DFT results

free-standing (100) slab of monoclinic (P21/c) ZrO2 with 6 cation layers, with 2 × (O added as a peroxide) on each face per 28 Å² cell / r²SCAN+rVV10 (remark: not checked against measurements) / mean bond length in cation plane 1 from each surface, averaged over both sides: 2.125 angstrom / mean bond length in cation plane 2 from each surface, averaged over both sides: 2.144 angstrom / mean bond length in cation plane 3 from each surface, averaged over both sides: 2.143 angstrom
freestanding (011)-oriented HfO2 thin film 8 cation layers thick, cut from the ferroelectric orthorhombic Pca2_1 phase, polar axis c, with 2 × (F⁻ added on the positive face and O replaced by F on the negative face) per 37 Å² cell / r²SCAN+rVV10 (remark: not checked against measurements; it may have no barrier to the lower form; only metastable) / avg. bond length (cation layer no. 1 from the +P surface): 2.074 angstrom / avg. bond length (cation layer no. 2 from the +P surface): 2.125 angstrom / avg. bond length (cation layer no. 3 from the +P surface): 2.125 angstrom / avg. bond length (cation layer no. 4 from the +P surface): 2.139 angstrom / avg. bond length (cation layer no. 5 from the +P surface): 2.145 angstrom / avg. bond length (cation layer no. 6 from the +P surface): 2.138 angstrom
a free-standing (001) film of 8 cation layers cut from tetragonal (P42/nmc) Hf0.5Zr0.5O2, indexed on a 3.6 × 3.6 × 5.2 Å cell, Hf and Zr in alternate planes, in-plane lattice relaxed, with areas as cut, bare / r²SCAN+rVV10 (remark: not checked against measurements; the film left that phase as it relaxed, and what it became depends on the search) / mean bond length in cation plane 1 from each surface, averaged over both sides: 2.069 angstrom / mean bond length in cation plane 2 from each surface, averaged over both sides: 2.120 angstrom / mean bond length in cation plane 3 from each surface, averaged over both sides: 2.134 angstrom / mean bond length in cation plane 4 from each surface, averaged over both sides: 2.133 angstrom